Computed values

crystal & symmetry & case & method & remark & result \\
\hline
Pd4AuB & C2/c & (20-1) surface & RPBE & on (20−1), next to Pd & E$_{a}$(H$_{2}$S(g) dissociative adsorption, RPBE) 0.06 eV; RPBE energy barrier for H$_{2}$S dissociation from the molecularly adsorbed state 0.32 eV; RPBE transition-state energy for H$_{2}$S dissociation 0.058 eV \\
tetragonal Pd$_{4}$Au$_{3}$Zn & P4/mmm & (1 1 0) facet & RPBE & on the Pd2AuZn side of (110), with the saddle 0.06 eV below the gas & E$_{a}$(H$_{2}$S(g) dissociative adsorption, RPBE) 0.00 eV \\
Cu3Al & Pmmn & (001) surface & RPBE & on (001), next to Cu & E$_{a}$(H$_{2}$S(g) dissociative adsorption, RPBE) 0.45 eV; RPBE transition-state energy for H$_{2}$S dissociation 0.45 eV; dissociative chemisorption energy of H$_{2}$S with fragments on neighbouring sites at the RPBE level -0.55 eV \\